Bi3Li in P4/mmm, tetragonal by r2SCAN+rVV10 => average volume per atom 29 Å3/atom
SnHf2BaS6 in Pmn2_1, orthorhombic by HSEsol => average volume per atom 23 Å3/atom
Cu2GeO3 in Cm, monoclinic by DFT-HSE06 => average volume per atom 11 Å3/atom
SnTa2MoSe3S3 in P-1 by DFT-r2SCAN => average volume per atom 22 Å3/atom
Zn3Au3Cs2 in R-3m, rhombohedral by DFT-r2SCAN => average volume per atom 29 Å3/atom
Sn2TlCsS3 in C2, monoclinic by r2SCAN+rVV10 => average volume per atom 31 Å3/atom
Al4GaZn3 in R-3m, rhombohedral by DFT-r2SCAN => average volume per atom 16 Å3/atom
BiPb3Te2 in I4/mmm, tetragonal by r2SCAN+rVV10 => average volume per atom 34 Å3/atom